Calculated properties

compound	symmetry	system	experimental value	method	remark	result
(010)-oriented Mo<sub>2</sub>TiS<sub>4</sub> surface	C2/m	film thickness 6.3 Å	-	DFT (LDA)	-	DOS within ~0.2 eV of E<sub>F</sub> 0.840 states/eV per atom
Co<sub>3</sub>Mo	Pm-3m	-	-	DFT-r2SCAN	-	net magnetization 0.28 μ_B/atom
TaCrS<sub>4</sub>	P-6m2	neutral vacancy on the chromium sublattice, relative to the pure elements, supercell of 24 atoms	-	PET-OMat-S (machine-learned potential)	doubtful: it includes the strain energy of another functional's geometry	formation energy E<sub>f</sub> 4.37 eV
(100)-oriented AlB<sub>2</sub>N<sub>3</sub> surface	Imm2	film thickness 8.2 Å	-	DFT-PBE	-	theoretical energy gap 2.43 eV
Mg4ZnO5	Immm	(010) surface, 8.4 Å film	-	DFT (LDA)	-	electron affinity (EA) 2.52 eV
MgCdZnO3	P21/m	-	-	DFT-PBEsol	-	lowest ω<sub>opt</sub>(Γ) (< 0 if imaginary) 92.15 cm⁻¹
InTi<sub>3</sub>	-	film, in (0001) orientation,, slab thickness of about 7 Å	-	DFT-PBEsol	-	E<sub>vac</sub> − E<sub>F</sub> 4.27 eV
(001)-oriented face-centered cubic Tc surface	-	film thickness 11.6 Å	-	DFT-PBE	-	DOS within ~0.2 eV of E<sub>F</sub> 1.221 states/eV per atom
ordered Hf<sub>0.5</sub>Ti<sub>0.5</sub>O<sub>2</sub>	I-4m2	neutral titanium on the hafnium site, biaxial ε<sub>∥</sub> = -1.6% on (001), 30 atoms/cell	-	DFT-PBEsol	-	mean outward relaxation of the nearest neighbours around the defect -0.080 Å; maximum host-atom displacement 0.093 Å
Bi3SbTe4Se2	-	sheet	-	DFT (LDA)	doubtful	electron affinity (EA) 4.73 eV
scheelite-type WSrO<sub>4</sub>	-	substitutional nitrogen impurity at the oxygen site, 1-in-16 replacement	-	vdW-DF-C09	-	theoretical largest eigenvalue gap in the neighborhood of the Fermi level 3.074 eV; theoretical energy gap between occupied and unoccupied states 0.352 eV
Al<sub>3</sub>Cu<sub>2</sub>Ru	Pmma	substitutional gallium impurity at the aluminum site (next to 6 Al, 4 Cu and 4 Ru), 1-in-12 replacement	-	DFT-PBEsol	-	a-axis lattice constant 5.751 Å; lattice parameter b 3.020 Å; lattice parameter c 8.956 Å; average nearest-neighbor distance at the 14-coordinate dopant site 2.731 Å; per-atom volume change ΔV/V<sub>0</sub> 0.130 %
α-quartz SiO2	P3121	(0001) surface, 7.4 Å film	SiO2 (amorphous): ionisation energy = 9.4 eV	HSE03	-	ionisation energy 9.50 eV
AlSb	F-43m	(110) surface, 8.7 Å film	electron affinity = 3.6 eV (single crystal, (110) face, 300 K)	optB86b-vdW	-	electron affinity (EA) 4.29 eV
AlGa<sub>5</sub>P<sub>5</sub>N	Cm	-	-	SevenNet-l3i5 (machine-learned potential)	-	mean atomic volume 18.9 Å³ per atom
Sc<sub>2</sub>GaBAl<sub>4</sub>N<sub>8</sub>	I-4m2	-	-	PET-OMat-S (machine-learned potential)	-	enthalpy of formation -1.10 eV atom⁻¹